Computed values

We ran r2SCAN on Zn5Ba2Ge (space group Cmcm, no. 63) and found that its atomic volume is 23.6 Å3/atom.
We ran r2SCAN on PtRh6Mo2 (space group Fmmm, no. 69) and found that its atomic volume is 14.2 Å3/atom.
We ran r2SCAN on Sr3CaRh (space group C2/m) and found that its atomic volume is 40.1 Å3/atom.
We ran r2SCAN on LiAlSnO4 (space group Imma) and found that its atomic volume is 10.7 Å3/atom.
When Hg3La (space group P6_3/mmc, no. 194) is calculated with r2SCAN, the atomic volume is 25.9 Å3/atom.
We ran r2SCAN on CrMg2SrH8 (space group P-3m1, no. 164) and found that its atomic volume is 10.2 Å3/atom.
When PbSrCs2Cl6 (space group Fm-3m, no. 225) is calculated with r2SCAN+rVV10, the atomic volume is 35.8 Å3/atom.
When Sr6AuAs2N (space group P21/c) is calculated with r2SCAN+rVV10, the atomic volume is 30.1 Å3/atom.
When Y6TeS12 (space group R-3) is calculated with r2SCAN, the atomic volume is 23.9 Å3/atom.
When Sn3Pd4MgSr2 (space group P-4m2, no. 115) is calculated with r2SCAN, the atomic volume is 23.0 Å3/atom.
We ran r2SCAN on NiAgSe2 (space group R-3m, no. 166) and found that its atomic volume is 20.8 Å3/atom.
We ran r2SCAN on Pt2K3O6 (space group R-3, no. 148) and found that its atomic volume is 16.6 Å3/atom.